Computed values

Formula & Space group & Theory & Result \\
\hline
tetragonal silver gallium diselenide (AgGaSe$_2$) & P$\bar{4}$m2 & r2SCAN + spin-orbit coupling & magnitude of the valence-band spin splitting 0.00 meV; linear spin-splitting coefficient for holes 0.29 eV Å; spin splitting of the conduction band 0.00 meV; coefficient α of the linear-in-k spin splitting in the conduction band 0.41 eV Å \\
monoclinic NiPt$_5$ & C2/m & r2SCAN & d$_{NN}$(Pt–Pt) 2.71 Å; shortest Ni–Pt distance 2.73 Å \\
orthorhombic MoFeB$_2$ & Amm2 & r2SCAN & ΔE$_f$ -0.34 eV atom⁻¹ \\
GdCo2CmO6 & Pmc21 & r2SCAN+U & calculated minimum direct band gap 1.35 eV; calculated band-gap energy (incl. SOC) 0.79 eV \\
tetragonal RhPt$_4$Cu$_4$ & I4/mmm & r2SCAN & intraband plasma frequency 5.02 eV; root-mean-square Fermi velocity 3.95 ×10⁵ m/s; λ × ρ$_0$ 8.82 ×10⁻¹⁶ Ω m²; ω$_p$,min 4.59 eV; maximum plasma frequency 5.78 eV; resistivity–mean free path product along the best axis 6.86 ×10⁻¹⁶ Ω m² \\
KLiIn2Br8 & I-4m2 & r2SCAN+rVV10 & ΔE(VB1–VB2) 0.00 eV \\
orthorhombic SrCuScSe$_3$ & Pnma & r2SCAN & size of the Cu NMR quadrupolar coupling C$_Q$ 5.70 MHz; maximum copper nuclear quadrupole resonance (NQR) frequency 2.85 MHz; electric field gradient V$_{zz}$ at Sc -1.34 ×10²¹ V/m²; η$_Q$(Sc) 0.33; size of the Sc NMR quadrupolar coupling C$_Q$ 7.11 MHz; maximum scandium nuclear quadrupole resonance (NQR) frequency 1.51 MHz \\
TlIn2GaSe4 & I222 & r2SCAN+rVV10 & ΔE(VB1–VB2) 1.23 eV \\
triclinic C$_{19}$H$_{17}$Cl$_2$PPd & P$\bar{1}$ & r2SCAN+rVV10 & electric field gradient V$_{zz}$ at P -3.40 ×10²¹ V/m²; η$_Q$(P) 0.19 \\
triclinic C$_6$H$_7$NO$_5$ & P$\bar{1}$ & r2SCAN+rVV10 & conduction-band density-of-states effective mass 8.1 mₑ; N$_C$ (300 K) 5.8e+20 per cm³; energy distance from the lowest conduction band to the next 0.16 eV; m$_h$* 10 mₑ; density of states effective mass of holes 15 mₑ; hole effective density of states (Nv) at 300 K 1.4e+21 per cm³ \\
BaCaZnBi2 & Cmc21 & r2SCAN+rVV10 & ∂E$_g$/∂p -60.2 meV/GPa; calculated dE_g/d ln V 2.16 eV; bulk modulus −V(∂P/∂V) 35.9 GPa \\
orthorhombic TaV$_2$O$_6$ & Amm2 & r2SCAN+U & magnetic moment per atom 0.33 μB per atom \\